First-principles data

Nb4W3C3N4 in P3m1 was studied in WC (remark: doubtful: it includes the strain energy of another functional's geometry), where its E_form equals -0.74 eV/atom.
Within MGGAC, the (110) surface of MgC2 in P42/mnm (5.5 Å film) is found to have an electron affinity χ of 2.98 eV.
Within PET-OMAD-S (machine-learned potential), Cs₂SnPbSe₆ in P1, No. 1 is found to have a bulk modulus of 14 GPa.
The Fᵢ× defect in GeSi₇C₇Sn in Pmm2, No. 25 (32-atom cell) was studied in MS0, where its density of states N(E) averaged over approximately E_F ± 0.4 eV equals 0.051 states/eV per atom.